At the transition-state theory on rev-vdW-DF2//r2SCAN+rVV10 level, the reaction Mo(CO)6 → Mo(CO)5* + CO on (-111) facet of monoclinic HfO2 bearing 2.3 terminal and 2.3 bridging hydroxyl (OH) groups per square nanometer (10 Pa gas pressure, 1.31 nm² cell) (remark: not checked against measurements; with estimated vibrations) shows a Arrhenius activation energy of desorption of the gaseous product (250 °C) of 0.52 eV and a log10 of the rate constant of desorption of the gaseous product in s⁻¹ (250 °C) of 10.8.
At the r2SCAN+rVV10 level, the reaction [C4H9S]* + Ru(EtCp)2 → EtCp* + [C4H9S]Ru(EtCp) (Ru(EtCp)2 = bis(ethylcyclopentadienyl)ruthenium) at a full inhibitor layer of butanethiol (bound by BuSH → C4H9S* + ½ H2; 6.1 per nm²), less one molecule per cell, on clean W(110) surface (1.48 nm² periodic slab model) (remark: not checked against measurements; from a constrained structure, not a true saddle; the reference layer relaxed to a lower form) shows a transition-state energy (relative to the separated reactants) of 5.41 eV and an activation barrier (from the adsorbed state) of 6.00 eV.
According to optB88-vdW//r2SCAN+rVV10, the reaction [C11H26NSi]* + Hf(NMe2)4 → NMe2* + [C11H26NSi]Hf(NMe2)3* (Hf(NMe2)4 = tetrakis(dimethylamido)hafnium) at a full inhibitor layer of (dimethylamino)dimethyl(octyl)silane (bound by SiMe2(nOct)(NMe2) → SiC12H28N* + ½ H2; 1.9 per nm²), less one molecule per cell, on clean Ru(0001) surface (1.57 nm² periodic slab model) (remark: not checked against measurements; from a constrained structure, not a true saddle; the reference layer relaxed to a lower form) has a transition-state energy (relative to the separated reactants) of 1.47 eV and an activation barrier (from the adsorbed state) of 2.76 eV.
According to transition-state theory on optB88-vdW//r2SCAN+rVV10, the reaction Ru(tmm)(CO)3 → Ru(tmm)(CO)2* + CO* (Ru(tmm)(CO)3 = tricarbonyl(trimethylenemethane)ruthenium) at a full inhibitor layer of (dimethylamino)dimethyl(octyl)silane (bound by SiMe2(nOct)(NMe2) → SiC12H28N* + ½ H2; 1.3 per nm²) on clean Cu(111) surface (10 Pa gas pressure, 1.48 nm² cell) (remark: not checked against measurements; from a constrained structure, not a true saddle; the inhibitors move aside, over an unknown barrier; the product can fall back, so it assumes a further step that takes 1 s; the top may be a constrained point on the way into the layer; with estimated vibrations) has a log10 of the net rate per site in s⁻¹, ignoring competing reactions (150 °C) of -7.2, a log10 of the net rate per site in s⁻¹, ignoring competing reactions (250 °C) of -7.5 and a log10 of the net rate per site in s⁻¹, ignoring competing reactions (350 °C) of -8.4.
At the r2SCAN+rVV10 level, the reaction O-H* + Ru(EtCp)2 → O-Ru(EtCp)* + EtCpH (Ru(EtCp)2 = bis(ethylcyclopentadienyl)ruthenium) at a full inhibitor layer of benzoic acid (bound by PhCOOH + OH* → C7H5O2* + H2O; 3.4 per nm²), less one molecule per cell, on a-SiO2 (4.1 OH/nm²) (1.45 nm² periodic slab model) (remark: not checked against measurements; one patch of a glass that a learned potential made; the slab has a lower form) shows a transition-state energy (relative to the separated reactants) of 2.42 eV, an activation barrier (from the adsorbed state) of 3.67 eV, a reaction energy (from the separated reactants to the adsorbed products) of 1.78 eV and a reaction energy (from the separated reactants to the separated products) of 2.42 eV.
According to transition-state theory on r2SCAN+rVV10, the reaction TiCl4 → TiCl3* + Cl* at a full inhibitor layer of acetylacetone (enol) (bound by Hacac → C5H7O2* + ½ H2; 3.4 per nm²), less one molecule per cell, on bare TiN(100) (1.78 nm² cell, gas at 10 Pa) (remark: not checked against measurements; from a constrained structure, not a true saddle; the rate leaves out the wait in a deeper state, so may be far too fast; the top may be a constrained point on the way into the layer; with estimated vibrations) has a log10 of the reverse rate constant in s⁻¹ (250 °C) of -10.2.